LaMgCu2 [P63/mmc] by r2SCAN meta-GGA -> mean imaginary relative permittivity ε″ due to interband transitions in the 800–2500 nm range 27.5, average 700–1350 nm optical absorption per particle volume for a small spherical nanoparticle in water 5.4 μm² per μm³, average 400–700 nm optical absorption per particle volume for a small spherical nanoparticle in water 24.7 μm² per μm³
U<sub>2</sub>Co<sub>3</sub>Si [P6<sub>3</sub>/mmc, hexagonal] by r2SCAN meta-GGA -> mean imaginary relative permittivity ε″ due to interband transitions in the 800–2500 nm range 46.5, average 700–1350 nm optical absorption per particle volume for a small spherical nanoparticle in water 2.7 μm² per μm³, average 400–700 nm optical absorption per particle volume for a small spherical nanoparticle in water 9.4 μm² per μm³
Ti<sub>3</sub>ON [R3c, rhombohedral] by r2SCAN meta-GGA -> mean imaginary relative permittivity ε″ due to interband transitions in the 800–2500 nm range 33.2, average 700–1350 nm optical absorption per particle volume for a small spherical nanoparticle in water 5.0 μm² per μm³, average 400–700 nm optical absorption per particle volume for a small spherical nanoparticle in water 13.9 μm² per μm³
D024 TiPt<sub>3</sub> by r2SCAN meta-GGA -> mean imaginary relative permittivity ε″ due to interband transitions in the 800–2500 nm range 36.7, average 700–1350 nm optical absorption per particle volume for a small spherical nanoparticle in water 2.4 μm² per μm³, average 400–700 nm optical absorption per particle volume for a small spherical nanoparticle in water 6.0 μm² per μm³
Y3Ni4Ga4 [Immm] by r2SCAN meta-GGA -> mean imaginary relative permittivity ε″ due to interband transitions in the 800–2500 nm range 42.8, average 700–1350 nm optical absorption per particle volume for a small spherical nanoparticle in water 5.6 μm² per μm³, average 400–700 nm optical absorption per particle volume for a small spherical nanoparticle in water 25.6 μm² per μm³
TiTa5C6 [C2/m] by r2SCAN meta-GGA -> mean imaginary relative permittivity ε″ due to interband transitions in the 800–2500 nm range 11.2, average 700–1350 nm optical absorption per particle volume for a small spherical nanoparticle in water 5.5 μm² per μm³, average 400–700 nm optical absorption per particle volume for a small spherical nanoparticle in water 24.5 μm² per μm³
α-Co<sub>2</sub>Si by r2SCAN+rVV10 -> mean imaginary relative permittivity ε″ due to interband transitions in the 800–2500 nm range 41.0, average 700–1350 nm optical absorption per particle volume for a small spherical nanoparticle in water 4.7 μm² per μm³, average 400–700 nm optical absorption per particle volume for a small spherical nanoparticle in water 16.7 μm² per μm³
LaNbSi<sub>3</sub> [P6<sub>3</sub>/mmc, hexagonal] by r2SCAN meta-GGA -> mean imaginary relative permittivity ε″ due to interband transitions in the 800–2500 nm range 20.0, average 700–1350 nm optical absorption per particle volume for a small spherical nanoparticle in water 4.7 μm² per μm³, average 400–700 nm optical absorption per particle volume for a small spherical nanoparticle in water 9.5 μm² per μm³
Li3Cd8 [R-3m] by r2SCAN+rVV10 -> mean imaginary relative permittivity ε″ due to interband transitions in the 800–2500 nm range 27.7, average 700–1350 nm optical absorption per particle volume for a small spherical nanoparticle in water 4.1 μm² per μm³, average 400–700 nm optical absorption per particle volume for a small spherical nanoparticle in water 10.1 μm² per μm³
Nb<sub>8</sub>Mo [Fmmm, orthorhombic] by r2SCAN+rVV10 -> mean imaginary relative permittivity ε″ due to interband transitions in the 800–2500 nm range 22.4, average 700–1350 nm optical absorption per particle volume for a small spherical nanoparticle in water 4.4 μm² per μm³, average 400–700 nm optical absorption per particle volume for a small spherical nanoparticle in water 11.7 μm² per μm³
Sb<sub>8</sub>Se<sub>3</sub> [R-3m, rhombohedral] by r2SCAN+D4 -> mean imaginary relative permittivity ε″ due to interband transitions in the 800–2500 nm range 25.4
NbV<sub>2</sub>O<sub>7</sub> [Pa-3, cubic] by r2SCAN meta-GGA -> mean imaginary relative permittivity ε″ due to interband transitions in the 800–2500 nm range 3.5, average 700–1350 nm optical absorption per particle volume for a small spherical nanoparticle in water 14.1 μm² per μm³, average 400–700 nm optical absorption per particle volume for a small spherical nanoparticle in water 1.8 μm² per μm³
Zr<sub>2</sub>InN [P6<sub>3</sub>/mmc, hexagonal] by r2SCAN meta-GGA -> mean imaginary relative permittivity ε″ due to interband transitions in the 800–2500 nm range 27.3, average 700–1350 nm optical absorption per particle volume for a small spherical nanoparticle in water 4.8 μm² per μm³, average 400–700 nm optical absorption per particle volume for a small spherical nanoparticle in water 14.5 μm² per μm³
Zr<sub>3</sub>C<sub>2</sub>S [P6<sub>3</sub>/mmc, hexagonal] by r2SCAN meta-GGA -> mean imaginary relative permittivity ε″ due to interband transitions in the 800–2500 nm range 31.1, average 700–1350 nm optical absorption per particle volume for a small spherical nanoparticle in water 6.7 μm² per μm³, average 400–700 nm optical absorption per particle volume for a small spherical nanoparticle in water 19.3 μm² per μm³
antiperovskite La3AlN [Pm-3m] by r2SCAN meta-GGA -> mean imaginary relative permittivity ε″ due to interband transitions in the 800–2500 nm range 22.3, average 700–1350 nm optical absorption per particle volume for a small spherical nanoparticle in water 3.8 μm² per μm³, average 400–700 nm optical absorption per particle volume for a small spherical nanoparticle in water 24.0 μm² per μm³
ordered NiGe<sub>0.5</sub>Si<sub>0.5</sub> [P2<sub>1</sub>/m, monoclinic] by r2SCAN meta-GGA -> mean imaginary relative permittivity ε″ due to interband transitions in the 800–2500 nm range 18.1, average 700–1350 nm optical absorption per particle volume for a small spherical nanoparticle in water 6.4 μm² per μm³, average 400–700 nm optical absorption per particle volume for a small spherical nanoparticle in water 13.8 μm² per μm³
BaRh<sub>6</sub>B<sub>4</sub> [P6/mmm, hexagonal] by r2SCAN meta-GGA -> mean imaginary relative permittivity ε″ due to interband transitions in the 800–2500 nm range 18.7, average 700–1350 nm optical absorption per particle volume for a small spherical nanoparticle in water 6.0 μm² per μm³, average 400–700 nm optical absorption per particle volume for a small spherical nanoparticle in water 20.3 μm² per μm³
MnIr<sub>2</sub> [Cm, monoclinic] by r2SCAN meta-GGA -> mean imaginary relative permittivity ε″ due to interband transitions in the 800–2500 nm range 66.5, average 700–1350 nm optical absorption per particle volume for a small spherical nanoparticle in water 3.2 μm² per μm³, average 400–700 nm optical absorption per particle volume for a small spherical nanoparticle in water 9.2 μm² per μm³
Co<sub>5</sub>Ni<sub>3</sub>Al<sub>18</sub> [Cm, monoclinic] by r2SCAN meta-GGA -> mean imaginary relative permittivity ε″ due to interband transitions in the 800–2500 nm range 21.6, average 700–1350 nm optical absorption per particle volume for a small spherical nanoparticle in water 5.15 μm² per μm³, average 400–700 nm optical absorption per particle volume for a small spherical nanoparticle in water 10.1 μm² per μm³
Ba<sub>2</sub>Nb<sub>5</sub>O<sub>9</sub> [P4/mmm, tetragonal] by r2SCAN meta-GGA -> mean imaginary relative permittivity ε″ due to interband transitions in the 800–2500 nm range 10.1, average 700–1350 nm optical absorption per particle volume for a small spherical nanoparticle in water 9.6 μm² per μm³, average 400–700 nm optical absorption per particle volume for a small spherical nanoparticle in water 19.5 μm² per μm³
Zr5Si3C [P63/mcm] by r2SCAN meta-GGA -> mean imaginary relative permittivity ε″ due to interband transitions in the 800–2500 nm range 24.0, average 700–1350 nm optical absorption per particle volume for a small spherical nanoparticle in water 5.3 μm² per μm³, average 400–700 nm optical absorption per particle volume for a small spherical nanoparticle in water 10.9 μm² per μm³
Fe3Co [P4/mmm] by r2SCAN meta-GGA -> mean imaginary relative permittivity ε″ due to interband transitions in the 800–2500 nm range 24.6, average 700–1350 nm optical absorption per particle volume for a small spherical nanoparticle in water 5.8 μm² per μm³, average 400–700 nm optical absorption per particle volume for a small spherical nanoparticle in water 13.8 μm² per μm³
LaMg<sub>3</sub>Ir [P2<sub>1</sub>/m, monoclinic] by r2SCAN meta-GGA -> mean imaginary relative permittivity ε″ due to interband transitions in the 800–2500 nm range 44.6, average 700–1350 nm optical absorption per particle volume for a small spherical nanoparticle in water 4.6 μm² per μm³, average 400–700 nm optical absorption per particle volume for a small spherical nanoparticle in water 19.6 μm² per μm³
Ta<sub>5</sub>Ge<sub>3</sub>B [P6<sub>3</sub>/mcm, hexagonal] by r2SCAN meta-GGA -> mean imaginary relative permittivity ε″ due to interband transitions in the 800–2500 nm range 44.3, average 700–1350 nm optical absorption per particle volume for a small spherical nanoparticle in water 4.6 μm² per μm³, average 400–700 nm optical absorption per particle volume for a small spherical nanoparticle in water 13.3 μm² per μm³